MoP2 (Cmc21) by r2SCAN => mean density of states in a window of roughly ±0.4 eV centred on EF 0.167 states/eV per atom
ruthenium iridium silicide Ru2IrSi3 (P4/mmm), (110) surface plane, film 10.4 angstroms in thickness by HSE06 => calculated bandgap energy 0.00 eV
intermetallic IrCoGa2 (110) surface (P4/mmm), film 4.2 angstroms in thickness by LDA => magnetization M 0.30 μ_B/atom
Cd5S3SeTe (Imm2), (010) surface, 4.3 Å film by HSE06 => average nearest-neighbor distance 2.502 angstrom, film thickness measured between the outermost atomic centers 6.652 angstrom, shortest interatomic contact 2.448 angstrom
manganese(II) bromide (P6_3mc), ultrathin sheet, 2 monolayers by rev-vdW-DF2 => magnetization M 1.67 μ_B/atom
Fe2Ge3 (P-4c2), neutral Ge vacancy (4-fold site), 40-atom cell, Ge-rich by SOGGA (remark: doubtful: it includes the strain energy of another functional's geometry) => E_form 3.50 eV
magnesium cadmium telluride MgCdTe2 (P4/mmm) by TM => atomic volume 26.5 Å³ per atom
intermetallic ZrGa2Al3, film with its surfaces parallel to the (001) planes, film thickness ~12 Å, plane indexed on the ordered lattice, Ge replacing the outermost Al atoms by HISS => mean density of states in a window of roughly ±0.2 eV centred on EF 0.333 states/eV per atom